DFT results

At the HSE06+D3 level, AlB2-type vanadium diboride shows a ΔEf of -0.87 eV/atom. Measurements on it find a formation enthalpy of -203.67 kJ/mol (298 K).

At the r2SCAN+D3 level, LaAuSb₂ [P4/nmm] shows a ΔEf of -0.88 eV/atom.

According to r2SCAN, corrected for spin-orbit coupling, WOF4 [P-1] has a ΔEf of -2.76 eV/atom. As measured, WOF4 (monoclinic, C2/m) has a formation enthalpy of -1445 kJ/mol.

At the vdW-DF-cx level, YbCl2 [Pbca] shows a ΔEf of -2.43 eV/atom. In experiments on it, the formation enthalpy is -772 kJ/mol (orthorhombic).

According to vdW-DF2, scacchite (MnCl2) [R-3m] has a ΔEf of -1.38 eV/atom. Experimentally, MnCl2 (R-3m) has a formation enthalpy of -115.2 kcal/mol (CdCl2 type, 298 K).

At the MS2 level, BaSn₂S₅ [Pccn] shows a ΔEf of -0.96 eV/atom.

According to PBE+D3, rhombohedral bismuth(III) telluride has a ΔEf of -0.23 eV/atom. As measured, it has a formation enthalpy of -77.4 kJ/mol (298 K).

According to HSE, CaZn2P2 [P-3m1] has a ΔEf of -0.81 eV/atom.